First-principles data

Within B3LYP-D4/C-PCM, the third transition state in the aqueous cleavage of the Si-Si bond of SiF2-Si on an edge of a ten-atom cage cut from silicon and capped with H, as on a (100) face (a cluster model of silicon) by NH2O⁻ (3 further explicit waters, etchant at 1 mol/L, associative path; at this point: H transfer) is found to have a r(Si–Si_leaving) of 2.460 angstrom and a magnitude of the imaginary frequency ν‡ of 710 cm^-1.
the first transition state in the aqueous cleavage of the Si-Si bond of Si(OH)3-Si(GeH3)3 (a cluster model of SiGe) by OH⁻ (3 further explicit waters, etchant at 1 mol/L, associative path; at this point: Si-O forms and H transfer) was studied in B3LYP-D4/C-PCM, where its r(Si–Si_leaving) equals 2.340 angstrom, its magnitude of the imaginary frequency ν‡ equals 184 cm^-1, its internuclear distance of the nascent Si–O bond equals 2.360 angstrom and its forming bond–leaving group bond angle equals 82 °.